Computed values

Within DFT (r2SCAN), w-GaN:Gd with Gd at 33.3% of cation sites ((0001) film at -1% biaxial strain, one quasi-random Ga32Gd16N48 cell) (remark: not checked against measurements) is found to have a static permittivity perpendicular to c (at fixed strain) of 11.91 and a static permittivity along c (at fixed strain) of 14.43.